Computed values

r²SCAN+rVV10 gives layered hexagonal phase of AlN containing zinc at 8.33% and titanium at 8.33% of the cation sites, constrained to stay flat (in-plane lattice fixed to that of wurtzite (0001) at 0% biaxial strain, one Al40Zn4Ti4N48 special quasirandom structure) an effective coordination number of N of 3.5 and a mean bond length of N of 1.840 Å. r²SCAN+rVV10 gives layered hexagonal phase of GaN containing lithium at 4.17% and hafnium at 8.33% of the cation sites, constrained to stay flat (cell and ions relaxed to zero stress, single Ga42Hf4Li2N48 SQS cell) an effective coordination number of N of 3.7 and a mean bond length of N of 1.965 Å. r²SCAN+rVV10 gives rock salt GaN with Mg on 4.17% of the cation sites and Ge on 4.17% of the cation sites (stress-free, one quasi-random Ga44Mg2Ge2N48 cell) an effective coordination number of N of 5.9 and a mean bond length of N of 2.103 Å. r²SCAN+rVV10 predicts that layered hexagonal (held flat) AlN with Ga on 8.33% of the cation sites and Lu on 8.33% of the cation sites (stress-free, one quasi-random Al40Ga4Lu4N48 cell) has an effective coordination number of N of 4.5 and a mean bond length of N of 1.969 Å. r²SCAN+rVV10 predicts that layered hexagonal phase of GaN containing magnesium at 16.7% and hafnium at 16.7% of the cation sites, constrained to stay flat (in-plane lattice fixed to that of wurtzite (0001) at 0% biaxial strain, one Ga32Mg8Hf8N48 special quasirandom structure) has an effective coordination number of N of 3.3 and a mean bond length of N of 1.911 Å. r²SCAN+rVV10 predicts that zinc blende GaN with Mg on 37.5% of the cation sites and W on 12.5% of the cation sites (stress-free, one quasi-random Ga24Mg18W6N48 cell) has an effective coordination number of N of 3.6 and a mean bond length of N of 1.965 Å. r²SCAN+rVV10 gives cubic zinc-blende AlN with 8.33% of the cations substituted by Sr and 8.33% by Ti (cell and ions relaxed to zero stress, single Al40Sr4Ti4N48 SQS cell) an effective coordination number of N of 3.7 and a mean bond length of N of 1.907 Å.